Computed values

amorphous multicomponent oxide with In, Ga and Zn cations in a mole ratio of 2:1:2, O atom (bonded to 1 In and 2 Ga; 3.81 Å from the defect) at interstitial H (charge +1; as a hydroxyl; nearest metals Ga at 2.5 Å, Ga at 2.5 Å, Zn at 2.6 Å, In at 2.7 Å and In at 2.7 Å) / r2SCAN meta-GGA (remark: such values missed their lab check; a learned potential made the glass; includes a lasting rearrangement of the glass) / quadrupole coupling C_Q of ¹⁷O: 4.63 MHz / field-gradient asymmetry η: 0.78
a-In-Ga-O (cation ratio In:Ga = 1:5), O atom (bonded to 3 Ga; 2.92 Å from the defect) at interstitial H (charge -1; as a hydroxyl; nearest metals Ga at 2.2 Å, In at 2.6 Å, Ga at 2.8 Å, Ga at 2.8 Å and Ga at 3.1 Å) / LAK on r²SCAN geometries (remark: such values missed their lab check; a learned potential made the glass; metals trap two of the electrons, and in HSE06 such forms are almost never as stable as charge +1; includes a lasting rearrangement of the glass) / quadrupole coupling C_Q of ¹⁷O: 4.23 MHz